formula & space group & method & free-carrier plasma frequency [eV] & √⟨v_F²⟩ [×10⁵ m/s] & λ × ρ$_0$ [×10⁻¹⁶ Ω m²] & minimum plasma frequency [eV] & maximum plasma energy ħω_p [eV] & product of resistivity and electron mean free path along the most favourable axis [×10⁻¹⁶ Ω m²] \\
\hline
orthorhombic WNiB$_2$ & Pnma & r2SCAN & 3.32 & 4.21 & 19.8 & 3.10 & 3.56 & 17.4 \\
tetragonal LiY$_2$AlO & P4/mmm & r2SCAN & 1.86 & 3.99 & 61.8 & 1.59 & 2.30 & 45.1 \\
tetragonal Y$_5$NiRh$_4$ & P4/mmm & r2SCAN & 4.07 & 5.12 & 17.0 & 3.45 & 5.09 & 12.7 \\
orthorhombic CsCrPuO$_6$ & Imma & r²SCAN+U & 0.94 & 3.06 & 192 & 0.11 & 1.62 & 65.6 \\
Zn2AgMgBa & No. 44 & r2SCAN & 4.95 & 6.30 & 13.6 & 4.45 & 5.26 & 12.0 \\
orthorhombic MnFeB & Cmcm & r2SCAN & 4.04 & 3.68 & 11.8 & 3.34 & 4.44 & 9.50 \\
rhombohedral Sc$_2$Pd$_4$InSn & R$\bar{3}$m & r2SCAN & 4.76 & 5.70 & 13.0 & 4.41 & 4.92 & 12.1 \\
Cr5Rh6Sn & Immm & r2SCAN & 3.11 & 2.54 & 13.9 & 2.82 & 3.41 & 11.4 \\
rhombohedral AgAuBi$_6$ & R$\bar{3}$ & r²SCAN+rVV10 & 5.36 & 7.98 & 14.9 & 5.34 & 5.38 & 14.8 \\
tetragonal Pt$_9$In$_2$Bi & P4/mmm & r2SCAN & 2.40 & 2.78 & 25.2 & 2.18 & 2.50 & 23.8 \\
orthorhombic Sc$_2$Ru$_3$Al & Cmmm & r2SCAN & 5.50 & 4.76 & 8.76 & 5.00 & 5.97 & 7.98 \\
tetragonal La$_2$Cu$_4$ZnGe$_3$ & P$\bar{4}$m2 & r2SCAN & 4.45 & 5.86 & 15.6 & 3.69 & 4.78 & 13.4 \\
orthorhombic MgCu$_6$Al$_6$ & Immm & r2SCAN & 5.22 & 7.09 & 13.6 & 4.96 & 5.67 & 12.3 \\
orthorhombic Mg$_3$Ag$_3$Ga$_8$ & Immm & r2SCAN & 5.02 & 9.20 & 18.8 & 4.30 & 5.70 & 15.2 \\
rhombohedral Sr$_3$Ag$_2$Al$_7$ & R$\bar{3}$m & r2SCAN & 4.45 & 6.56 & 17.2 & 3.56 & 4.84 & 15.1 \\
tetragonal SrSc$_2$Pd$_3$ & P4/mmm & r2SCAN & 5.22 & 5.96 & 11.5 & 4.46 & 5.56 & 10.6 \\